Calculated properties

Compound, System, Method, Remark, Harmonic wavenumber [1/cm]
α-cristobalite SiO2(101) with 4.9 single silanols per nm², "band of the O-H stretch of hydrogen-bonded OH bonded to Hf and Si (one mode per cell) at the reacting site after the step O-HfCl3* + H2O2 → O-HfCl2(OOH)* + HCl (earlier: HfCl4 binds at O-H and loses Cl as HCl), 1.6 nm² cell", rev-vdW-DF2, such values missed their lab check in r2SCAN+rVV10; the product may have lower forms, 3316